Calculated properties

Crystal; Symmetry; System; Theory; Remark; Result
gas-phase dissociative ionization e⁻ + Ga(SiMe3)Cl2 → GaCl2⁺ + SiMe3 + 2 e⁻; -; -; CCSD(T)//ωB97X-D3(BJ); not checked against measurements; thermochemical threshold at 0 K 11.31 eV
•C≡Si3 center with H added close to the interface of Al2O3 with (0001)-oriented 4H-SiC; -; 1.0 Å deep in 4H-SiC, interface 2, C-face (000-1) 4H-SiC/Al2O3; HSE; "one site in one model; shallow levels aren't counted; a lower structure may be missing; a lower state of another sort isn't counted"; q (stable for all E_F in the 4H-SiC gap) 0.00 e
a-Al2O3/a-InGaZn4O7 stack; -; "O atom (bonded to 3 Al at 1.92 to 2.09 Å and 1 In at 2.04 Å; bonded to the added In; 1.9 Å into the amorphous Al2O3 from the interface) at In on Al's site (charge 0; 2.1 Å into the amorphous Al2O3 from the interface) in a stack"; HSE06 ΔSCF; "atoms' shifts narrowly missed their lab check; one small model of the interface"; O 1s binding energy shift with respect to the same atom without the defect -0.11 eV
otherwise H-covered InN(0001); -; reaction OH* + H* → H2O(g) (recombinative desorption) at two neighbouring top atoms (In-OH and In-H), H on three top atoms in four, 1.30 nm² cell; r2SCAN+rVV10; the surface rearranged as it relaxed; "q_B(reacting H, TS) 0.06 e; q_B(reacting O, TS) -1.16 e"
amorphous La2Si2O7; -; reaction La-O + NH3 → La-NH2 + H-O of one molecule with one La-O bond, at one 2.68 Å bond picked as typical, with the attacked La bonded to 7 O, and the leaving O to 1 Si and 3 La at angles of 88°, 102° and 105° to the bond; PBE0-D3(BJ) on r2SCAN+rVV10 geometries; "the same calculation in r2SCAN+rVV10 missed its lab check on reaction energies; a learned potential made the glass; other bonds change too; the search is unsure in glasses with a metal; includes a lasting rearrangement of the glass"; energy of reaction from the separated gas molecule and glass, negative when energetically favored 1.33 eV
V_Al–H complex near the a-Al2O3/a-InGaZnO4 interface; -; a-Al2O3 side of interface 1, d = 1.8 Å; r²SCAN; "one site in one model; shallow levels aren't counted; the passivant doesn't stay bonded at the defect; its depth differs with its charge"; "stable charge state at the a-InGaZnO4 VBM 0.00 e; q at E_F = E_CBM of amorphous InGaZnO4 -2 e"
pre-reactive complex for gas-phase ligand exchange between WOF4 and Al(CH3)2Cl to form WOClF3 and Al(CH3)2F; -; spin-zero state; ωB97X-V; -; "r(Al–F) for the bond made in the reaction 3.76 Å; Al-F Mayer bond order (bond formed by the reaction) 0.00"
CoSi; P213, cubic; boron trapped by the silicon vacancy, B coordinated by 7 Co and 6 Si, vacancy formation energy included, B from B2H6 releasing H2, removed Si referenced to elemental Si; r2SCAN+rVV10 on rescaled r2SCAN geometries; not checked against measurements; "heat of solution without zero-point correction 1.71 eV; energy of solution corrected for zero-point vibrations using r2SCAN frequencies 1.33 eV"
O vacancy near the interface of amorphous Al2O3 on monolayer MoS2; -; site in the amorphous Al2O3 film, 6.3 Å off interface 2, CN = 3 (Al); HSE06+D3(BJ); "one site in one model; a metastable level; includes a wider rearrangement of the stack; not converged with the cell's size; an unsure charge correction; this method missed its lab check"; "energy separation from the monolayer MoS2 VBM up to the (+1/0) transition level 1.99 eV; (+1/0) transition level below the conduction band minimum of monolayer MoS2 0.13 eV; ε(+1/0) − E_VBM, a-Al2O3 2.84 eV; (+1/0) charge transition level below the CBM of amorphous Al2O3 2.60 eV"
the reaction WO2Cl2* → WO2Cl* + Cl* on Si-terminated tetragonal WSi2(112) precovered with 18.5 W per nm²; -; 1.24 nm² cell; rev-vdW-DF2; "this method missed its lab check on clean surfaces' barriers; the surface itself rearranges; the layer is metastable"; E_TS relative to the gas-phase reactant -7.42 eV
α-cristobalite SiO2(101) surface with 4.9 single silanol groups per nm²; -; "band of the Mo-O stretch of O bonded to Mo and Si (mixed with the Si-O stretch of O bonded to Mo and Si; bend of OH bonded to Si; one mode per cell) at the reacting site after the step O-H* + MoCl5 → O-MoCl4* + HCl, cell covering 1.6 square nanometres"; GGA-PBEsol; the product may have lower forms; ⟨d⟩ of the stretching bonds 1.792 Å
an O vacancy holding two H in amorphous In-Zn oxide (In:Zn = 1:5); -; mean over sites; HSE06 + transition-state theory with r2SCAN prefactors; "a learned potential made the glass; not checked against measurements; in r2SCAN it would probably ionise first at some sites; a larger cell would probably lower r2SCAN's barrier at most sites"; "log10 rate constant (s⁻¹) for the lowest-barrier formation of H2 from two metal-bound H, q = 0, T = 100 °C -4.6; log10 rate constant (s⁻¹) for the lowest-barrier formation of H2 from two metal-bound H, q = 0, T = 250 °C 0.6"
slab of Pca2_1 Hf0.5Zr0.5O2(111) in contact on both sides with the (111) surface of short-circuited platinum electrodes; -; 6 cation planes thick, ordered alloy, fcc Pt strained to fit the film, abrupt single-domain model, polarization counted from cubic fluorite, polarized from bottom to top, with one O vacancy just under cation plane 2 from the bottom (by its place in the cubic fluorite), on a site that is fourfold in the bulk, one per 45 Å², neutral cell, planes counted from the interface that the polarization points away from; r2SCAN+rVV10; "not checked against measurements; an electrode reconstructed"; "out-of-plane polar displacement of cations relative to anions in cation layer 1 -0.26 Å; out-of-plane polar displacement of cations relative to anions in cation layer 2 0.02 Å; out-of-plane polar displacement of cations relative to anions in cation layer 3 0.10 Å; out-of-plane polar displacement of cations relative to anions in cation layer 4 0.14 Å; out-of-plane polar displacement of cations relative to anions in cation layer 5 0.15 Å; out-of-plane polar displacement of cations relative to anions in cation layer 6 0.21 Å"
homogeneous gas-phase ligand metathesis ReCl5 + SiH3N(CH3)2 → Re(N(CH3)2)Cl4 + SiH3Cl; -; -; ωB97M-V//ωB97X-D3(BJ); "not checked against measurements; strong spin-orbit coupling is left out"; enthalpy of activation at 298 K (triplet pathway, from separated reactants) -15.9 kJ/mol
alpha-Al2O3; R-3c, rhombohedral; (Mg_Al + Mg_Al) complex, charge +1, spin 3/2, about C1 symmetry, nucleus: O with 4 Al at 1.87 to 2.14 Å, 2.46 Å from the atom with the most spin; r2SCAN on HSE06 geometries; the ground state is unsure; "quadrupolar coupling constant χ of oxygen-17 -1.73 MHz; site spin magnetisation (Voronoi-cell integration) 0.226 electrons"
reaction (Cp)* → CHCHCHCHCH* on Al-terminated Ni2Al3(10-11); -; -; r2SCAN+rVV10//rev-vdW-DF2; the same calculation in rev-vdW-DF2 missed its lab check; activation energy from the adsorbed reactant 1.60 eV
bare hexagonal La2O3(0001); -; S atom (bonded to H and C, and to La of the surface) of intact adsorbed EtSH, coverage 0.83 per nm²; PBEsol ΔSCF on r2SCAN+rVV10 geometries; "not checked against measurements; at best metastable, as a reacted form is lower; a little less sure, as it converged slowly"; ΔE_B(S 2p3/2) relative to S bound to H and C in C₂H₅SH(g) -0.72 eV
amorphous InGaZnO4 (cooled at 3 K/ps); -; "O atom (bonded to 1 In and 3 Zn; 2.57 Å from the defect) at an O vacancy (charge +2; the missing O was bonded to 2 In, 1 Ga and 1 Zn; nearest metals Zn at 2.3 Å, Ga at 2.3 Å, In at 2.4 Å, In at 2.4 Å and Zn at 3.7 Å)"; r²SCAN; "not checked against measurements; a learned potential made the glass; without the cell's charged background, about 0.2 eV higher per unit of positive charge; with the core hole its sign may differ"; "O 1s binding energy shift without final-state effects, relative to the O average in the defect-free film 0.21 eV; initial-state chemical shift of the O 1s XPS binding energy from the same atom's defect-free value 0.46 eV"
ZnO(10-10) (wurtzite), fluorinated, 11.9 F per square nanometre; -; "surface O atom (bonded to 2 Zn, and to Al of the adsorbate; 1.6 Å below the adsorbate-free surface's top heavy atom) beside reacted AlCl3 (split into AlCl2 (on F and O) and Cl (on Zn)), θ = 0.75 nm⁻²"; PBEsol ΔSCF on r2SCAN+rVV10 geometries; "its lab check passed, but had no case like this; the surface is metastable, as it has a lower form; other products may be lower"; "O 1s core-level binding energy (CLBE, from the surface's pre-adsorption vacuum level, aligned to one measured peak) 537.54 eV; XPS chemical shift of O 1s from the substrate component 0.34 eV"
bare TiN(100); -; reaction GaEt3 → GaEt2* + Et* (dissociative adsorption), 1.16 nm² cell; RPBE//r2SCAN+rVV10; "not checked against measurements; its electronic state is in doubt"; "adsorption energy before reaction (negative if bound) 0.45 eV; ΔE_rxn from the separated reactants to the product 1.21 eV"
solution-phase oxidation by HO2⁻ of the Si–Si linkage in SiH(SiH3)2–SiH3 (a cluster mimicking silicon, with water as solvent); -; cluster-continuum, 1 added explicit waters, etchant at 1 M, stepwise oxidative path; ωB97M-V/C-PCM//B3LYP-D4; "this method missed its lab check; the change with temperature is unreliable; with so few waters the barrier may be far off"; log10 of the reaction rate per bond in 1/s from the Eyring equation at 80 °C with 1 M etchant 8.9
Ti(CH3CH(CH3)O)4 adsorbed on Si/Ti-terminated C54-TiSi2(131) (axes a < b < c); -; -; detailed balance with unit sticking on r2SCAN+rVV10//rev-vdW-DF2; the same calculation in rev-vdW-DF2 missed its lab check on binding energies; "log10 of the desorption rate constant in s⁻¹ at 200 °C -20.4; log10 of the desorption rate constant in s⁻¹ at 300 °C -13.1; log10 of the desorption rate constant in s⁻¹ at 400 °C -8.0"
Ar solute at the Σ13 (431)/[-111] symmetrical tilt grain boundary of bcc Mo; -; one solute per 1.01 nm² of boundary area; RPBE; only its sign in r2SCAN was checked against measurements; change in Griffith work of interfacial separation per solute atom (Rice-Wang, negative if embrittling), solute kept at the site where cleavage finds it -5.47 eV
gas-phase ligand exchange Rh(acac)(cod) + Al(CH3)2Cl → Rh(cod)Cl + Al(acac)(CH3)2; -; acac: acetylacetonate, cod: 1,5-cyclooctadiene; PW6B95-D3(BJ)//ωB97X-D3(BJ); not checked against measurements; TS enthalpy at 298 K relative to separated reactants (singlet pathway, step 2 of 2) -86.5 kJ/mol
Cl-covered Si(100)-p(2×1) with all dimers doubly occupied (one Cl per dimer Si); -; "C atom (in C4H11O3P; bonded to 2 H, C and P) of reacted BuPO3H2 (bonded to the surface, from which Cl came loose), θ = 0.42 nm⁻²"; r2SCAN on r2SCAN+rVV10 geometries; other products may be lower; "ground-state Bader charge of C -0.67 e; Bader charge on core-ionised C, counting the hole's positive charge -1.41 e; Bader electrons gained by the adsorbate upon core-hole creation (overestimates the charge transfer) 0.14"
coherently strained Al0.25Ga0.75N on GaN(0001); -; "Ga atom (bonded to 3 N at 1.90 Å; 2.1 Å from the defect's centre; 0.9 Å into the GaN from the interface at the Ga face (0001) of GaN) at an N vacancy with added H (charge +2; 1.4 Å into the GaN from the interface at the Ga face (0001) of GaN) in a stack"; HSE06 ΔSCF; "atoms' shifts narrowly missed their lab check; one small model of the interface; the alloy is an ordered stand-in; the passivant doesn't stay bonded at the defect"; ΔE_B(Ga 2p) with respect to the mean E_B inside the GaN without the defect 1.47 eV
Ge–Si bond-breaking reaction in the etching of SiGe by aqueous HF2⁻ with NH4⁺, modeled by the GeH3-SiH3 cluster; -; direct mechanism with no adduct intermediate, 3 additional explicit waters, preformed etchant complex at 1 mol/L; B3LYP-D4/C-PCM; "this method missed its lab check; ωB97M-V's barriers for Ge and SiGe are far above those from measured etch rates"; G(top) − G(bottom) at 25 °C for the two points that set the ωB97M-V barrier 172.1 kJ/mol
cubic Y2O3; Ia-3; Al on Y's site next to Al on Y's site, charge -1, spin 1/2, on the Y site with 6 O at a mean 2.28 Å and the Y site with 6 O at a mean 2.28 Å, about C1 symmetry, nucleus: O with 4 Y at 2.23 to 2.35 Å, 4.47 Å from the atom with the most spin; PBEsol on HSE06 geometries; -; "¹⁷O hyperfine coupling (A_xx + A_yy + A_zz)/3 -13.0 MHz; axial component of the ¹⁷O hyperfine tensor, (A∥ − A_iso)/2 -2.93 MHz; quadrupolar coupling constant χ of oxygen-17 -1.05 MHz; site spin magnetisation (Voronoi-cell integration) 0.058 electrons"
monolayer α-In2Se3-type Ga2SeTe2 whose planes run Se, Ga, Te, Ga, Te from the bottom; -; reversed form (fourfold metal above) on the polar form's lattice, polar form being the one with its fourfold metal below; HSE06 on r2SCAN+rVV10 geometries; "not checked against measurements; the polar form is unstable"; calculated E_gap 0.92 eV
SiCl3CH3* → CH3* + SiCl3* on Si-terminated Mo5Si3(110); -; -; RPBE//rev-vdW-DF2; "a lower path, on which other bonds change too, may exist; only an estimate, as no saddle converged"; E_TS relative to the gas-phase reactant 2.06 eV
RbNbO3 with the perovskite structure; -; stress-free, space group Amm2, pseudocubic axes a ≤ b ≤ c, single domain at 0 K and fixed strain; r2SCAN+rVV10 with PBEsol's Born charges and ε∞; "this method missed its lab check; the perovskite cell is probably only metastable; a very soft mode makes the permittivity uncertain along one axis; the soft mode is very sensitive to the pseudopotentials; the cell is polar, so this may be a frozen ferroelectric's response; one mode may be slightly unstable"; "static relative permittivity along the a axis 1200; static relative permittivity along the b axis 15.9; c-axis static dielectric constant 15.9"
ordered Hf0.5Zr0.5O2; Pc, monoclinic; (Y_Zr + La_Hf) complex, alloy with ordered site occupancies, energetically preferred defect structure taken separately for each charge; r²SCAN; "the pair may not be bound; not checked against measurements"; "(0/2−) CTL above the VBM 0.26 eV; pressure coefficient of the (0/-2) charge transition level with respect to the valence band edge 4 meV/GPa; ∂(E_CBM − ε(0/-2))/∂P 9 meV/GPa"